{"compound": "YTiIr2Al", "space_group": "I-4m2", "system": "(100) surface, 8.0 Å film", "method": "r2SCAN meta-GGA", "avg. NN distance r_NN [angstrom]": 2.556, "film thickness measured between the outermost atomic centers [angstrom]": 6.090, "minimum nearest-neighbour distance [angstrom]": 2.410}
{"compound": "SrCaU₂O₈", "space_group": "P2/m", "system": "neutral missing U atom (VU) (site 1 of 2), cell size N_atoms = 24", "method": "HSE06 hybrid DFT", "theoretical E_LUMO − E_HOMO [eV]": 3.014, "total spin moment per cell [μ_B]": 2, "maximum atom-resolved spin moment [μ_B]": 0.870}
{"compound": "Sc₄ZrNi₅", "space_group": "P4/mmm", "method": "DFT (PBEsol)", "formation energy from the elements [eV/atom]": -0.47}
{"compound": "Mg₂YPd", "space_group": "Cmcm", "method": "PET-OMat-S (machine-learned potential)", "B_0 [GPa]": 58}
{"compound": "Ti₂Sn", "system": "slab model of the (101̄0) surface, ≈8 Å thick, Sn → Si substitution at the outermost Sn sites", "method": "WC", "work function [eV]": 4.00}
{"compound": "MgLaAg₂(112̄0) slab", "space_group": "P6₃/mmc", "system": "t_film = 9.6 Å", "method": "WC", "density of states N(E) averaged over approximately E_F ± 0.2 eV [states/eV per atom]": 0.793}
{"compound": "Ti₆SnSb₂(101̄0) slab", "space_group": "P6̄2m", "system": "t_film = 18.6 Å", "method": "r²SCAN+SOC", "work function [eV]": 3.87}
{"compound": "ZrIrGa₂", "space_group": "Cmcm", "method": "DFT (PBEsol)", "remark": "without LO-TO splitting", "maximum zone-center phonon frequency (no LO-TO splitting) [cm-1]": 248}
{"compound": "TiNb₅Co₆", "space_group": "Immm", "method": "PET-OMat-S (machine-learned potential)", "B_0 [GPa]": 186}
{"compound": "V₂GeO₆(100) slab", "space_group": "C2/m", "system": "t_film = 13.8 Å", "method": "HSE06 hybrid DFT", "remark": "doubtful: it includes the strain energy of another functional's geometry", "surface formation energy [J m⁻²]": 0.54}
{"compound": "Ti₈AlSb₂(110) slab", "space_group": "C2/m", "system": "t_film = 11.8 Å", "method": "HISS", "theoretical electronic band gap [eV]": 0.00}
{"compound": "MnSe (manganese monoselenide)", "space_group": "P6₃/mmc", "system": "(112̄0) facet, t_film = 3.8 Å", "method": "DFT (PBEsol)", "remark": "not the ground state", "surface formation energy [J m⁻²]": 0.42}
{"compound": "Cs₂Sr₂STe₂", "space_group": "C2/m", "method": "HSE06 hybrid DFT", "volume per atom [A^3/atom]": 47.3}
{"compound": "Cs₂TaClBr₅", "space_group": "I4mm", "method": "HSE06 hybrid DFT", "density of states N(E) averaged over approximately E_F ± 0.4 eV [states/eV per atom]": 0.403}
{"compound": "WP4", "space_group": "C2/c", "system": "(001) surface, 5.4 Å film", "method": "r2SCAN meta-GGA", "work function [eV]": 5.18}
{"compound": "WSeTe", "space_group": "Pmmn", "system": "neutral Te vacancy, 24-atom cell", "method": "r²SCAN+rVV10", "mean radial shift ⟨Δr⟩ of the defect's first neighbours (negative if inward) [angstrom]": -0.131, "largest displacement magnitude among host-lattice atoms [angstrom]": 0.161}
{"compound": "LiAgHgBr₄", "space_group": "I4̄", "method": "DFT-LDA", "formation energy from the elements [eV/atom]": -0.95}
{"compound": "MoReSe4", "space_group": "Pmmn", "system": "sheet, 2 layers", "method": "rVV10", "density of states N(E) averaged over approximately E_F ± 0.2 eV [states/eV per atom]": 0.490}
{"compound": "LaI₂ (lanthanum diiodide)", "space_group": "Cm", "method": "rVV10", "density of states N(E) averaged over approximately E_F ± 0.4 eV [states/eV per atom]": 0.859}
{"compound": "ordered Ga₀.₁₂₅Al₀.₈₇₅N", "space_group": "Amm2", "system": "neutral missing Al atom (VAl) (site 1 of 5), cell size N_atoms = 48", "method": "HSE06 hybrid DFT", "remark": "doubtful", "total spin moment per cell [μ_B]": 1}
{"compound": "CuHg2InS4", "space_group": "Pmn21", "system": "Zn substituting for Cu, 1 in 4", "method": "r²SCAN+rVV10", "energy of substitution [eV]": -0.23}
{"compound": "LiNi₂Si", "space_group": "Fm3̄m", "method": "optB88-vdW", "density of states N(E) averaged over approximately E_F ± 0.2 eV [states/eV per atom]": 0.562, "average v_F [10⁵ m/s]": 5.276}
{"compound": "Ca4Au2Ge", "space_group": "R-3m", "system": "(0001) surface, 16.5 Å film", "method": "DFT (PBEsol)", "surface formation energy [J m⁻²]": 0.52}
{"compound": "K₂LiInAs₂(010) slab", "space_group": "Cmce", "system": "t_film = 7.8 Å", "method": "HSEsol", "theoretical direct band gap [eV]": 1.011}